DFT results

With HSE06 hybrid DFT, we obtain for a Ga vacancy near the interface of amorphous SiO2 on amorphous InGaZnO4 (model 2) (2.4 Å from interface 1 on the amorphous InGaZnO$_{4}$ side) (remark: one site in one model; a metastable level; the glass itself may hold the carrier; the defect moves or rebonds away from this site; includes a wider rearrangement of the stack; the carrier is trapped on other atoms nearby; this method missed its lab check) a Fermi level above the amorphous InGaZnO$_{4}$ VBM at which charge states -1 and -2 have equal formation energy of 2.22 eV.